DFT results

Crystal; Symmetry; Case; Theory; Remark; Result
monoclinic AlGa5As2Sb4; Pm, #6; Hg substituting for Al (Hg_Al), 1 in 4; PET-OMat-S (machine-learned potential); -; substitution energy 1.0 eV
tetragonal AuMoV2; P4/mmm, #123; (110) surface, 11.0 Å film; DFT (r2SCAN); -; "average nearest-neighbour interatomic distance 2.568 Å; vertical distance between the film's topmost and bottommost nuclei 8.889 Å; minimum atomic pair distance r_min 2.483 Å"
Pu2Ni2Sn; P4/mbm; (100) surface, 3.5 Å film; PBEsol+SOC; "not the ground state; doubtful: differences from other cells or methods may come from unequal k-meshes, smearings or other settings"; maximum on-site orbital magnetic moment (absolute value) 2.932 μ_B
monoclinic InSc2N3; C2/c, #15; neutral Sc-site vacancy (V_Sc) (site 1 of 2), 36-atom cell, from the pure elements; PET-OMat-S (machine-learned potential); -; formation energy E_f 8.7 eV
NbMo2Pt; Ama2; (110) surface, 4.1 Å film; DFT (r2SCAN); -; E_vac − E_F 4.3 eV
Ti4N3; I4/mmm; (100) surface, 8.4 Å film; DFT (r2SCAN); -; surface energy γ 1.6 J/m2
orthorhombic copper germanate; Pmma, #51; -; DFT (LDA); "not the ground state; doubtful: the moment doesn't fit the electron count, so bands are partly filled on this k-mesh"; largest local magnetic moment (spin contribution) 0.165 μ_B
trigonal ZnYMg; P31m, #157; Cd substituting for Mg (Cd_Mg), 1 in 9; DFT (r2SCAN); -; average DOS within approximately ±0.4 eV of the Fermi level 0.634 states/eV per atom
monoclinic HgAg2GeSSe3; Cm, #8; (010) surface, 8.3 Å film; PET-MAD-S 1.6+D3(BJ) (machine-learned potential); -; surface energy γ 0.4 J/m2
cubic Al12Mo; Im-3, #204; Co substituting for Al (Co_Al), 4.17% Co; DFT (PBEsol); -; average DOS within approximately ±0.4 eV of the Fermi level 0.488 states/eV per atom
Zr2Pt2GaBi; I-42d; (110) surface, 6.7 Å film; DFT (LDA); doubtful: it includes the strain energy of another functional's geometry; surface energy γ 1.8 J/m2
TaNb3VN5; P3m1; -; DFT (r2SCAN); -; average DOS within approximately ±0.4 eV of the Fermi level 0.146 states/eV per atom
Pb2AsI; R3m; neutral As interstitial, 28-atom cell, from the pure elements; r2SCAN+SOC; doubtful: it includes the strain energy of another functional's geometry; formation energy E_f 1.3 eV
HfCu2; P6/mmm; (11-20) surface, 10.6 Å film; HSE03; -; E_vac − E_F 4.1 eV
monoclinic Al4Ca5; C2/m, #12; Sn substituting for Al (Sn_Al) (next to 1 Al), 1 in 16; SG4; -; average DOS within approximately ±0.4 eV of the Fermi level 0.718 states/eV per atom
monoclinic GaBNP; C2/m, #12; two-dimensional structure, 1 layer; HSE06+D3; -; computed bandgap 2.3 eV
hexagonal Al3Ga2PtSc3; P-62m, #189; neutral native Al interstitial (Al_i), 27-atom cell, from the pure elements; DFT (PBEsol); -; formation energy E_f 3.7 eV
hexagonal Ga2Au2HfBa; P-6m2, #187; -; DFT (PBEsol); -; "elastic stiffness constant C33 113.2 GPa; elastic stiffness constant C44 26.21 GPa; Poisson's ratio ν_H in the Hill approximation 0.301; longitudinal wave speed c_L in a polycrystal 3.540 km s⁻¹; v_t (polycrystal) 1.889 km s⁻¹; θ_D from elastic constants 223.4 K"
Fr2LaAgBr6; Fm-3m; neutral La interstitial, 40-atom cell; DFT (LDA); doubtful: the moment doesn't fit the electron count, so bands are partly filled on this k-mesh; "cell spin magnetic moment 1.992 μ_B; largest local magnetic moment (spin contribution) 0.531 μ_B"
orthorhombic AlSiP3; Pnma, #62; (001) surface, 9.1 Å film; DFT (r2SCAN); -; surface energy γ 0.7 J/m2
cubic ordered Mg0.5Zn0.5Sc; Fm-3m, #225; (110) surface, 9.7 Å film; BLYP; -; average DOS within approximately ±0.2 eV of the Fermi level 1.125 states/eV per atom
tetragonal SnCs2Cl4Br2; I4/mmm, #139; (100) surface, 3.8 Å film; HSEsol; -; computed bandgap 3.9 eV
rhombohedral GaCdSbSe; R3m, #160; -; TASK; -; "computed maximum gap around the Fermi energy 1.144 eV; computed E_gap (HOMO-LUMO) 1.144 eV"
orthorhombic Al3Pd; Pnma, #62; neutral Al-site vacancy (V_Al) (site 2 of 2), 32-atom cell, Pd-rich; r2SCAN+SOC; doubtful: it includes the strain energy of another functional's geometry; formation energy E_f 0.7 eV